First-principles data

- tetragonal Ag4SF2 (I4/mmm): r²SCAN+D3(BJ) E_form -0.6 eV atom⁻¹
- trigonal ordered HgBe2Se0.5Te2.5 (P3m1): PET-OMAD-S+D3(BJ) (machine-learned potential) average volume per atom 24 Å^3/atom
- Lu2WMo (P4mm): MACE-MPA-0 (machine-learned potential) C44 48.24 GPa, Poisson's ratio ν_H in the Hill approximation 0.282, v_L (polycrystal) 3.616 km/s, v_t (polycrystal) 1.991 km/s, Debye temperature derived from elastic moduli 238.3 K
- hexagonal ZrNi2In3 (P6/mmm): PET-OMat-S (machine-learned potential) frequency of the lowest Γ-point optical mode (negative values denote imaginary frequencies) -63.66 cm⁻¹
- Ti4RuRh (P4/mmm): r2SCAN electronic DOS in a window of about ±0.2 eV centered on the Fermi energy 0.695 states/eV per atom
- rhombohedral CaBr2 (calcium dibromide) (R-3m): HSE06+BSE E_b^exc of the direct-exciton ground state 1.007 eV, energy of the first bright exciton 5.189 eV, index of refraction at 589 nm (excitons included) 1.858
- Ga2AlBP3Sb (P3m1), +1.5% biaxial strain in the (0001) plane, other dimensions held: HSE06 computed electronic band gap 0.0 eV
- tetragonal TiAgPtAl (I-4m2): rev-vdW-DF2 (remark: doubtful: it includes the strain energy of another functional's geometry) E_form -0.6 eV atom⁻¹